Simulation summary

Crystal; Space group; Case; Method; Remark; Result
hexagonal La2O3; P-3m1, #164; cobalt-for-lanthanum substitution, total magnetic moment 3 μB for q = -1 and 2 μB for q = -2, metastable configuration at q = -1; r²SCAN + one-dimensional multiphonon theory with HSE06 coupling; "it has rearranged away from the named sites; a real capture probably passes through an excited state; such values missed their lab check badly, and real capture can be far faster"; electron capture cross section by direct multiphonon emission at 300 K for the defect in charge state -1 6.3e-18 cm²
ferroelectric orthorhombic HfO2; -; carbon-for-oxygen substitution, O site with 4 Hf ligands, mean bond length 2.18 Å, net spin moment 0 μB when the charge is +4 and 1 μB when it is +3, metastable geometry at charge +3; DD-r²SCAN + one-dimensional multiphonon theory with HSE06 coupling; "it has rearranged away from the named sites; from an extrapolated curve; near or past the s-wave limit, so it only shows fast capture; such values missed their lab check badly, and real capture can be far faster"; electron capture cross section by direct multiphonon emission at 300 K for the defect in charge state +4 1.6e-14 cm²
Si; -; complex of substitutional antimony and a native silicon interstitial, total magnetic moment 0 μB for q = +3 and 1 μB for q = +2, metastable configuration at q = +2; DD-r²SCAN + one-dimensional multiphonon theory with HSE06 coupling; "the pair isn't bound at some charges; the carrier changes its orbital on the way; such values missed their lab check badly, and real capture can be far faster"; direct multiphonon hole capture cross-section at 300 K, charge state +2 2.5e-18 cm²
β-Si3N4; P63/m; Hf on Si's site next to a vacancy of N, on the N site with 3 Si neighbours at a mean 1.74 Å, net spin 0 μB at charge -1 and 1 μB at charge -2, in a metastable form at charge -1; HSE06 + one-dimensional multiphonon theory; "depends on where the coupling is taken; such values missed their lab check badly, and real capture can be far faster"; "electron capture cross section by direct multiphonon emission at 300 K for the defect in charge state -1 1.7e-18 cm²; electron capture cross section by direct multiphonon emission at 150 K for the defect in charge state -1 1.9e-19 cm²; electron capture cross section by direct multiphonon emission at 450 K for the defect in charge state -1 5.5e-18 cm²; nonradiative electron capture coefficient at 300 K, direct multiphonon emission, for a center initially in charge state -1 2.4e-11 cm³/s; apparent activation energy for thermally activated electron capture, from σn(T) near 300 K, capture at charge -1 0.08 eV"